Simulation summary

PBE+D4 run on ε-indium monoselenide, neutral In monovacancy (site 2 of 2), supercell size: 32 atoms, chemical potential limit: Se-rich (remark: doubtful: it includes the strain energy of another functional's geometry) finished: E_form = 1.57 eV
PBE run on TiMoC (P3m1, trigonal), (11-20) face, d_slab = 7.5 Å finished: mean density of states in a window of roughly ±0.2 eV centred on E_F = 0.789 states/eV per atom
PBE+D3 run on cesium iodide, (001)-oriented slab, ca. 12 Å thick, outermost cesium exchanged for silver finished: electron affinity = 5.57 eV
vdW-DF-C09 run on CaZnO2 (P3m1, trigonal), Ag incorporated on the Ca sublattice (site 1 of 3), on 1 of 12 sublattice sites (remark: doubtful: it includes the strain energy of another functional's geometry) finished: energy of substitution = 6.54 eV
PBE run on damiaoite (PtIn2), (111) face, d_slab = 14.9 Å finished: mean NN distance = 2.790 Å, z_max − z_min of the slab's atomic positions = 13.06 Å, shortest interatomic contact = 2.774 Å
PBEsol run on rocksalt strontium sulfide, (110) face, d_slab = 16.9 Å finished: surface energy per unit area = 0.90 J/m2
r2SCAN run on Hf4TaC5 (I4/m, tetragonal), neutral C monovacancy (next to 5 Hf and 1 Ta), relative to the pure elements, supercell of 30 atoms finished: E_form = 1.61 eV
HSE06@PBE run on zinc metasilicate (Imm2, orthorhombic) finished: computed largest spacing between adjacent energy levels near the Fermi level = 4.525 eV, computed energy gap between occupied and unoccupied states = 4.525 eV
PBEsol run on Pd5AlI2, Br incorporated on the I sublattice in a sheet, on 1 of 8 sublattice sites (remark: doubtful) finished: mean density of states in a window of roughly ±0.4 eV centred on E_F = 0.445 states/eV per atom
PBEsol run on ordered Hf0.25Ti0.75O2 (C222, orthorhombic), N incorporated on the O sublattice (site 2 of 3), on 1 of 24 sublattice sites finished: a = 5.407 Å, b-axis lattice constant = 9.828 Å, lattice constant c = 5.416 Å, ⟨d_NN⟩ (dopant site, 3-fold coordination) = 2.049 Å, relative change in volume per atom = 0.285 %
PET-MAD-S 1.6 (machine-learned potential) run on TiNbSi2 (Immm, orthorhombic) finished: average volume per atom = 15.1 Å³/atom
SCAN run on ordered ZnSe0.25S0.75 (P-43m, cubic) finished: ΔE_f = -0.93 eV atom⁻¹